DFT results

When Al4NAs3 (space group Amm2) is calculated with DFT-r2SCAN, the electronic DOS in a window of about ±0.2 eV centered on the Fermi energy is 0.078 states/eV per atom.

We ran DFT-r2SCAN on TiPtCo2 (space group P21/m) and found that its electronic DOS in a window of about ±0.2 eV centered on the Fermi energy is 0.656 states/eV per atom, its spin polarization around the Fermi energy is -28.82 % and its max. atomic spin moment m_s is 1.761 μ_B.